Computed values

SiC in P63mc, #186, Cl_C at a 30° C-core Shockley partial on the (0001) basal plane, 4H polytype, Burgers vector 1/3⟨1-100⟩, line along ⟨11-20⟩, glide plane (0001), core structure: glide set, with its core atoms paired along the line, one defect per 12.3 Å of line / dielectric-dependent r2SCAN hybrid on r2SCAN geometries (remark: the same calculation in r2SCAN missed its lab check in Si) / binding energy to the dislocation (positive if they attract, Fermi level at mid-gap, charge +1 at the core and +3 in the bulk) 3.90 eV
Si in Fd-3m, #227, Si_i at the undissociated 60° dislocation core, Burgers vector 1/2⟨110⟩, line along ⟨110⟩, glide plane (111), core structure: glide set, with a 5/7 ring and its core atoms paired along the line, one defect per 15.4 Å of line / HSE06 on r2SCAN geometries (remark: the same calculation in r2SCAN missed its lab check) / binding energy to the dislocation (positive if they attract, Fermi level 0.23 eV above the valence band) 1.43 eV / binding energy to the dislocation (positive if they attract, Fermi level 0.73 eV above the valence band) 2.40 eV